First-principles data

ScZrN2 [R-3m], C substituting for N, 1 in 14 by LDA (remark: doubtful: it includes the strain energy of another functional's geometry) -> substitution energy E_sub 2.86 eV
niobium subcarbide (Nb2C) [P-3m1, #164], Si_C center, 1 in every 9 substituted by AM05 (remark: doubtful: it includes the strain energy of another functional's geometry) -> substitution energy E_sub 3.01 eV
InGa3P2Sb2 [P-4m2, #115], Ge_Ga center (next to 4 Sb), 1 in every 12 substituted by SevenNet-0 (machine-learned potential) -> substitution energy E_sub 0.58 eV
LaPdZnGe2 [I-4m2, #119], Ga_Zn center, 1 in every 5 substituted by r²SCAN -> substitution energy E_sub 0.21 eV
palmierite-type Ba3Nb2O8, Sb_Nb center, 1 in every 4 substituted by mBEEF (remark: doubtful: it includes the strain energy of another functional's geometry) -> substitution energy E_sub 5.48 eV
Sr2Cu2SSeF2 [P4mm], Zn substituting for Cu, 1 in 8 by PBEsol -> substitution energy E_sub 1.20 eV
Pb2SeTe [Pm, #6], As_Te center (site 2 of 3), 1 in every 6 substituted by HSE06 (remark: doubtful: it includes the strain energy of another functional's geometry) -> substitution energy E_sub 1.43 eV
MgSn4Te5 [C2/m, #12], In_Sn center (site 2 of 2), 1 in every 12 substituted by PBEsol -> substitution energy E_sub 0.12 eV
Pd7Sn [Fm-3m, #225], Pb_Sn center, 1 in every 4 substituted by r²SCAN -> substitution energy E_sub 0.86 eV
KCuZrSe3 [Cmcm], Bi substituting for Se (3-fold site), 1 in 18 by PET-OMAD-S (machine-learned potential) -> substitution energy E_sub 2.62 eV
Ni3Au3Te8 [R-3m, #166], Ga_Au center (4-fold site), 1 in every 6 substituted by PET-OMat-S (machine-learned potential) -> substitution energy E_sub -0.09 eV
CaSnN2 [I-42d, #122], P_N center, 1 in every 16 substituted by r²SCAN -> substitution energy E_sub 0.41 eV
ScCuHfSe4 [Imma, #74], Ag_Cu center, 1 in every 4 substituted by r2SCAN+rVV10 -> substitution energy E_sub 0.24 eV
CdB2GeO6 [R-3, #148], Be_B center, 1 in every 8 substituted by revTPSS (remark: doubtful: it includes the strain energy of another functional's geometry) -> substitution energy E_sub 2.49 eV
ZnCrAlS4 [Imma, #74], Pb_Al center, 1 in every 4 substituted by PBEsol -> substitution energy E_sub 3.06 eV
Ir4NiCuGa2 [P4/mmm, #123], Fe_Ni center, 1 in every 4 substituted by r²SCAN -> substitution energy E_sub -0.72 eV
Sr3Ga2As4 [C2/m, #12], Zn_Ga center, 1 in every 6 substituted by HSE06 -> substitution energy E_sub 0.51 eV
TiSi2-type RuAl2, Mn_Ru center, 1 in every 16 substituted by PBEsol -> substitution energy E_sub 1.70 eV
RbScTe2 [R-3m, #166], Bi_Te center, 1 in every 14 substituted by LDA (remark: doubtful: it includes the strain energy of another functional's geometry) -> substitution energy E_sub 2.01 eV
magnesium boron nitride (Mg3BN3) [P63/mmc, #194], As_N center (5-fold site), 1 in every 24 substituted by LDA (remark: doubtful: it includes the strain energy of another functional's geometry) -> substitution energy E_sub 3.52 eV
tetragonal calcium chloride, In_Ca center, 1 in every 8 substituted by rVV10 (remark: doubtful: it includes the strain energy of another functional's geometry) -> substitution energy E_sub 5.05 eV
Ti4RuNi3Si4 [Pm], Bi substituting for Si (site 4 of 4), 1 in 8 by HSE06 -> substitution energy E_sub 2.31 eV
Sc3PtAu2In3 [P31m, #157], Zn_In center, 1 in every 9 substituted by PET-OMat-S (machine-learned potential) -> substitution energy E_sub 0.09 eV
SrVO3 [P21/m, #11], Bi_V center, 1 in every 6 substituted by HSE06 -> substitution energy E_sub 6.48 eV